Calculated properties

r2SCAN+rVV10 gives monoclinic CuInSn₂SiN₄ (space group P2₁, No. 4) a density of 6.21 g/cm³ and a cohesive energy of 4.47 eV/atom.
PET-MAD, harmonic, on a structure that the potential relaxed and DFT didn't gives monoclinic Sc₂WO₅ (space group C2/m, No. 12) a lowest optical phonon at Γ (negative if imaginary) by a learned potential of 141 cm⁻¹, a highest phonon at Γ without the LO shift by a learned potential of 778 cm⁻¹, a lowest phonon among the waves that double the cell (negative if imaginary) by a learned potential of 51 cm⁻¹, a most imaginary phonon (negative, or 0 if there is none) by a learned potential of 0 cm⁻¹, a top of the phonon spectrum by a learned potential of 778 cm⁻¹ and a mean phonon frequency by a learned potential of 364 cm⁻¹.
r2SCAN+U gives rhombohedral CsOs₃W₂O₁₄ (space group R3̄m, No. 166) a density of 5.97 g/cm³, an energy above competing phases of 117 meV/atom and a states at Fermi level of 0.19 per eV per atom.
DFT (r2SCAN) gives trigonal ScIn₃O₃ (space group P3̄, No. 147) a density of 6.25 g/cm³ and an energy above competing phases of 60 meV/atom.
r2SCAN+rVV10 gives tetragonal HgBeSe₂ (space group I4̄2d, No. 122) a density of 6.92 g/cm³, an energy above competing phases of 31 meV/atom and a cohesive energy of 3.08 eV/atom.
r2SCAN+rVV10 predicts that Ga2TeF4 (space group Pmma) has a volume of 16.8 Å³/atom.
r2SCAN+U predicts that triclinic Sr₃Cu₂Tc₃O₁₀ (space group P1̄, No. 2) has a bulk modulus of 163 GPa.
r2SCAN+rVV10 predicts that Mn2PdBi2 (space group I4/mmm) has a magnetic moment of 0.00 μB/atom.
DFT (r2SCAN) predicts that monoclinic Ba₆Hf₃TaMoReO₁₈ (space group Pm, No. 6) has a magnetic moment of 0.00 μB/atom.
r2SCAN+rVV10 predicts that triclinic GaSiAsO₅ (space group P1, No. 1) has a density of 4.06 g/cm³, an energy above competing phases of 47 meV/atom and a cohesive energy of 5.32 eV/atom.
DFT (r2SCAN) gives Mo₅Si₃C Nowotny phase a density of 8.01 g/cm³, an energy above competing phases of 41 meV/atom, a cohesive energy of 5.84 eV/atom and a states at Fermi level of 0.51 per eV per atom.
DFT (r2SCAN) gives Mn4PdPt3 (space group I4/mmm) a largest atomic moment of 4.06 μB, a magnetisation of 0.00 T, a size of the spin polarisation at Fermi level of 0.00 % and a lead of parallel spins over the best other order of -182 meV per magnetic atom.